Calculated properties

- Au3Ti8N6 (R3m): r²SCAN magnetic moment per atom 0.00 Bohr magnetons per atom
- Na2InGaTe4 (I-42m): r²SCAN+rVV10 magnetic moment per atom 0.00 Bohr magnetons per atom
- rhombohedral Hf3PbB5 (R-3m): r²SCAN magnetic moment per atom 0.00 Bohr magnetons per atom
- Li3Zn4VS8 (P-4): r²SCAN magnetic moment per atom 0.00 Bohr magnetons per atom